- Si(111) slab with H atoms on the remaining surface sites, band of the antisymmetric P-H stretch of PH2 bonded to Si (one mode per cell) at the reacting site after the step PH3(g) → PH2* + H* (at two neighbouring top atoms (bare Si and bare Si)), 1.2 nm² cell: rev-vdW-DF2 (remark: the product may have lower forms) harmonic wavenumber 2284 cm-1
- α-cristobalite SiO2(101) surface with 4.9 single silanol groups per nm², band of the Si-O stretch of OH bonded to Si (mixed with the bend of OH bonded to Si; motion of the slab's own bonds; one mode per cell) at the reacting site before the step Hf-O-H* + SiH3(NiPr2) → Hf-O-SiH3* + HNiPr2 (earlier: HfCl4 binds at O-H and loses Cl as HCl, then H2O replaces the grafted group's Cl with OH, releasing HCl (three times)), 1.6 nm² cell: rev-vdW-DF2 (remark: such values missed their lab check in r2SCAN+rVV10) harmonic wavenumber 911 cm-1